Simulation summary

| crystal | symmetry | system | method | remark | result |
|---|---|---|---|---|---|
| YbPd | Pm-3m | neutral Pd-on-Yb antisite, 32-atom cell, Pd-rich | PBEsol | - | defect formation energy -0.37 eV |
| Al6As5Sb | C222, No. 21 | neutral Al vacancy defect (next to 4 As), relative to the pure elements, supercell of 24 atoms | GAM | doubtful: it includes the strain energy of another functional's geometry | defect formation energy 2.03 eV |
| CaMg14Zr | P4/mmm, No. 123 | neutral interstitial O, relative to the pure elements, supercell of 32 atoms | SevenNet-l3i5 (machine-learned potential) | - | defect formation energy -5.29 eV |
| Zr3PdCu2Al3 | P31m, No. 157 | neutral Zr antisite on the Cu site, relative to the pure elements, supercell of 27 atoms | optB88-vdW | doubtful: it includes the strain energy of another functional's geometry | defect formation energy 2.52 eV |
| Ba3O2 | I41md | (110) surface, 10.9 Å film | TM | - | calculated band gap 0.00 eV |
| LaCoBN | P4/nmm, No. 129 | (100) facet, 16.6 Å thick film | r2SCAN | - | work function φ 2.93 eV |
| Cs2AgCuO4 | Amm2 | (010) surface, 5.2 Å film | r2SCAN | - | γ_surf 0.15 J/m² |
| K2SrCd2O4 | C2/m, No. 12 | (010) facet, 3.7 Å thick film | PBEsol | - | ionisation energy 3.30 eV |
| Pd3S2 | R32, No. 155 | (10-11) facet, 8.7 Å thick film | PET-MAD-S 1.6 (machine-learned potential) | - | γ_surf 0.57 J/m² |
| Cd3Zn3Se5Te | Cm, No. 8 | - | HSE06 | - | calculated largest energy gap near the Fermi level 1.669 eV; calculated energy gap between occupied and unoccupied states 1.669 eV |
| Zn3Cd2S4Se | P1, No. 1 | - | revM11 | - | calculated band gap 7.15 eV |
| kesterite Cu2ZnGeS4 | - | Be substituting for Zn, site fraction 1/4 | PBEsol | - | energy of substitution -0.44 eV |